DFT results

KNa2NiO3 (space group Cmcm) was studied in r²SCAN, where its highest spin moment of any atom equals 1.750 μB.